Within r2SCAN+rVV10, Bi2S3 in No. 165 is found to have a magnetic moment per atom of 0.00 μB/atom.
Within r2SCAN+U, Ca3Mo2Si3O12 in Ia-3d is found to have a crystallographic density Dx of 4.22 g/cc and a signed distance to the hull of all other phases (positive above) of -39 meV per atom.
BiKSi2O4 in No. 164 was studied in DFT-r2SCAN, where its cell volume per atom equals 20.0 Å³ per atom.
Within DFT-r2SCAN, a (001) slab of V2TeO7 in No. 19 is found to have an E_vac − E_VBM of 7.89 eV.
Within DFT-r2SCAN, AlGa3CaSr3Li4N8 in No. 6 is found to have a calculated VBM–CBM gap of 2.74 eV.
Within DFT-r2SCAN, Ba3SiTe5 in No. 140 is found to have a crystallographic density Dx of 5.31 g/cc, a signed distance to the hull of all other phases (positive above) of 53 meV per atom and a cohesive energy of 3.87 eV/atom.
Within r2SCAN+rVV10, HgZnIn4Se8 in F-43m is found to have a modulus of rigidity of 20 GPa and a Young's modulus of 55 GPa.
Ag14Sb12O37 in No. 146 was studied in DFT (LDA), where its E_f equals -1.11 eV/atom.